First-principles data

Q: What does HSE06 give for AlN3ScY (#12)?
A: The lattice constant a is 10.49 Å, the lattice constant b is 3.196 Å, the lattice constant c is 8.985 Å, the density is 4.921 g/cm³, the mean distance to the nearest neighbour is 2.145 Å and the β of the conventional cell is 114.6 °.

Task: estimate the MS-B86bl result for Au2BaY (#123) (remark: doubtful).
Answer: density of states within about 0.2 eV of the Fermi level 0.765 states/eV per atom

Q: What does r2SCAN give for Mg3ZnO4 (Pmm2) (+1.5% biaxial strain in the (001) plane)?
A: The energy relative to the unstrained cell is 2.587 meV/atom and the mean in-plane stress, positive in tension is 2.576 GPa.

Q: What does GW (G0W0@HSE06) give for BaO6PtTe (#149)?
A: The theoretical band gap is 4.92 eV.

Q: What does SG4 give for Al6PtRu5 (#12)?
A: The volume is 13.3 Å³ per atom.

Task: estimate the PBEsol result for ordered In0.25Al0.75As0.25Sb0.75 (#38).
Answer: lowest optical phonon at the zone centre (negative if imaginary) 42.75 cm⁻¹, mean lattice thermal conductivity at 300 K 17.46 W/(m K) and mean lattice thermal conductivity at 300 K with a single isotope of each element 17.63 W/(m K)

Q: What does LDA give for AgAlSeTe (#24)?
A: The volume is 26.5 Å³ per atom.

Task: estimate the BEEF-vdW result for GeHfO8Sn2 (#44).
Answer: hole mass (harmonic mean over directions) 1.696 m_e

Q: What does WC give for AgLaO (#129)?
A: The volume is 20.5 Å³ per atom.

Task: estimate the rev-vdW-DF2 result for Ag2AuCu2 (#8).
Answer: density of states within about 0.4 eV of the Fermi level 0.283 states/eV per atom

Task: estimate the r2SCAN result for BiLuO3 (#161).
Answer: static permittivity 26.9

Task: estimate the PBEsol result for BiLi2O6Ta (#146) (under biaxial strain of +1.5% in the (0001) plane, other dimensions fixed).
Answer: static permittivity 35.5